{"formula": "(001) Zr₆NO₂ surface", "sg": "Pnnm", "case": "19.4 Å film", "xc": "vdW-DF2", "remark": "doubtful: it includes the strain energy of another functional's geometry", "E_surf [J/m2]": 1.53}
{"formula": "Mg₄As₇P", "sg": "P1", "xc": "MACE-MPA-0 (machine-learned potential)", "Hill-averaged shear modulus GH [GPa]": 15.10, "VRH-averaged elastic modulus E [GPa]": 41.37, "highest zone-center phonon frequency of the computed cell [cm⁻¹]": 319.4, "mixing enthalpy with respect to Pna21 MgP₂ and Pna21 MgAs₂ [meV per atom]": 9.239, "Poisson's ratio from the Hill-averaged bulk and shear moduli": 0.370, "aggregate compressional wave velocity VP [km s⁻¹]": 4.671}
{"formula": "Hf2PSe2", "sg": "R-3m", "case": "sheet, 2 layers", "xc": "r²SCAN+D3(BJ)", "remark": "doubtful", "vacuum work function [eV]": 5.20}
{"formula": "(110) RhCo surface", "sg": "P4mm", "case": "5.5 Å film", "xc": "GGA-PBEsol", "mean distance to the closest neighbouring atom [Å]": 2.446, "extent of the slab's atomic coordinates along the surface normal [Å]": 3.730, "closest atom–atom distance [Å]": 2.315}